First-principles data

the gas-phase protolysis Mo(CH2CHCH2)Cp(CO)2 + HCl → MoCpCl(CO)2 + CH3CHCH2 by PBE0-D3(BJ)//ωB97X-D3(BJ) (remark: the same calculation in ωB97M-V missed its lab check on activation energies) → enthalpy of the singlet transition state for step 2 of 2 relative to the separated reactants at 298 K 88.8 kJ/mol
clean Si(001)-2×1 with +3.0% in-plane biaxial strain, reaction Sn (second layer) + Si (top layer) → Sn (top layer) + Si (second layer) (direct exchange between the top two layers; the two bonded atoms swap places directly, with no adatom or vacancy to help), 2.51 nm² cell by r²SCAN+rVV10 (remark: not checked against measurements) → activation barrier 1.42 eV, reverse barrier height E_b,rev 1.89 eV
amorphous SiO2 with 4.1 OH per nm², etch step (*O)3Si(OH) + SF4(g) → (*O)3SiF + SF3(OH)(g) (SF4 replacing OH), at a site where one Si atom starts bonded to O at 1.59, O at 1.61, O at 1.64, O at 1.65 Å, 1.45 nm² cell by RPBE//r²SCAN+rVV10 (remark: not checked against measurements; a better way to the gas may need less; one patch of a glass that a learned potential made; one site of one small amorphous model; the surface is metastable, as it has a lower form) → reaction energy of the product desorption step -0.44 eV
perfect crystal of fcc Cu, pulled normal to (111) at 0 K with the lateral lattice held and no shear, in its smallest cell, which allows no slip, tension positive by r2SCAN → normal stress at 0% strain 0.1 GPa, normal stress at 3% strain 7.1 GPa, normal stress at 6% strain 12.8 GPa, normal stress at 9% strain 17.2 GPa, normal stress at 12% strain 20.5 GPa, normal stress at 15% strain 22.8 GPa
CsCl-type AgLi, r2SCAN structure by LAK + Boltzmann transport with a constant relaxation time (remark: the same calculation in r2SCAN missed its lab check on Hall coefficients for a constant mean free path) → weak-field ordinary Hall coefficient at 295 K -0.684 ×10⁻¹⁰ m³/C
gas-phase dissociation SiH2Me → SiH2 + CH3 by PBE0-D3(BJ)//ωB97X-D3(BJ) (remark: not checked against measurements) → ΔE_diss(0 K) 2.93 eV
gaseous [AlBr3]2, name: aluminium tribromide dimer by ωB97X-D3(BJ) → Hirshfeld charge q(Al) per atom 0.33 e, least positive Hirshfeld partial charge among the bromine atoms -0.17 e, most positive stockholder (Hirshfeld) charge of any Br atom 0.01 e
reaction Pt(MeCp)(CH3)2* → Pt(CH3)2* + (MeCp)* on Pt(111) by r²SCAN+rVV10//rev-vdW-DF2 (remark: the same calculation in rev-vdW-DF2 missed its lab check) → E_a from the adsorbed reactant 0.43 eV
organosilicate glass (SiCOH) with two methyl groups to three Si (modelled as Si27C18O45H54), reaction Si-O + NH3 → Si-NH2 + H-O of one molecule with one Si-O bond, mean over 3 typical bonds by PBE0-D3(BJ) on r²SCAN+rVV10 geometries (remark: barely checked against measurements; the glass is a bond-switching model; probably about 0.2 eV too low, to judge by coupled cluster on molecules) → E_TS (vs. free gas + empty glass) 1.71 eV, E_TS − E(lowest state of the molecule beside the bond) 1.94 eV
amorphous 1:1:4 indium-gallium-zinc oxide, Ga atom (bonded to 4 O; 3.91 Å from the defect) at an O vacancy (charge +2; the missing O was bonded to 1 In, 1 Ga and 2 Zn; nearest metals Ga at 2.0 Å, Zn at 2.1 Å, Zn at 2.6 Å, In at 2.7 Å and Zn at 3.2 Å) by r2SCAN (remark: such values missed their lab check; a learned potential made the glass; includes a lasting rearrangement of the glass) → ⁷¹Ga quadrupole coupling C_Q (eQV_zz/h) 14.4 MHz, quadrupolar asymmetry parameter η_Q 0.31
t-hafnium dioxide, point defect Sn_{Hf} by r2SCAN (remark: this charge state isn't settled) → distance between Sn and its nearest neighbor O in the +2 charge state 2.01 Å, displacement of Sn from the lattice site in charge state +2 0.05 Å
initially adsorbate-free β-Ga2O3(010) surface in a rearranged configuration, with O atoms replaced at an areal density of 7.3 nm⁻², each by 2 Cl, 1.37 nm² cell by r²SCAN+rVV10 (remark: a rebuilt layer, which a real surface needn't reach) → pre-modification mean Bader charge of surface Ga that becomes bonded to 1 added Cl 1.97 e, mean net atomic charge (Bader) after modification, surface Ga with 1 added Cl neighbours 1.94 e, average backbond length to O before the modification for surface Ga bound to 1 of the added Cl (intact backbonds only) 1.951 Å, average backbond length to O after the modification for surface Ga bound to 1 of the added Cl (intact backbonds only) 1.910 Å
amorphous In-Ga-Zn oxide (In:Ga:Zn = 3:2:1), In atom (bonded to 5 O; 3.81 Å from the defect) at interstitial H (charge +1; as a hydroxyl; nearest metals Zn at 2.4 Å, Ga at 2.5 Å, In at 2.6 Å, In at 2.9 Å and Ga at 3.0 Å) by HSE06 on r²SCAN geometries (remark: such values missed their lab check, which had only other elements; a learned potential made the glass) → C_Q (e²qQ/h) of ¹¹⁵In -188 MHz
reaction ZnCl2(OH2)(g) + e⁻ → ZnCl(OH2)⁺(g) + Cl(g) + 2e⁻ by r²SCAN-D4//ωB97X-D3(BJ) (remark: not checked against measurements) → thermodynamic energy threshold E_thr at 0 K 11.40 eV
amorphous InGaZnO4 of low density (5.53 g/cm³), O atom (bonded to 2 Ga and 1 Zn; 3.44 Å from the defect) at interstitial H (charge -1; as a hydroxyl; nearest metals Zn at 2.4 Å, Zn at 2.4 Å, Ga at 2.5 Å, In at 2.9 Å and Ga at 2.9 Å) by r2SCAN (remark: such values missed their lab check; a learned potential made the glass; metals trap two of the electrons, and in HSE06 such forms are almost never as stable as charge +1; includes a lasting rearrangement of the glass) → C_Q (e²qQ/h) of ¹⁷O 4.56 MHz, quadrupolar asymmetry parameter η_Q 0.22
the gas-phase dissociative ionization e⁻ + CuCl(PF3) → CuCl⁺ + PF3 + 2 e⁻ by r²SCAN-D4//ωB97X-D3(BJ) (remark: not checked against measurements) → thermodynamic energy threshold E_thr at 0 K 11.81 eV